DFT results

Calculations on monoclinic CdMnSSe (space group Cm) with SevenNet-0 (machine-learned potential) yield a formation enthalpy of -0.55 eV/atom.
With GGA-PBE, we obtain for Co2Pd3As (space group C2/m) a formation enthalpy of -0.08 eV/atom.
Calculations on orthorhombic Ta<sub>2</sub>NbAl<sub>9</sub> (space group Fmmm) with PET-OMat-S (machine-learned potential) yield a formation enthalpy of -0.36 eV/atom.
Calculations on trigonal Ba<sub>2</sub>CaSi<sub>6</sub> (space group P-3m1) with DFT-LDA (remark: doubtful: it includes the strain energy of another functional's geometry) yield a formation enthalpy of -0.43 eV/atom.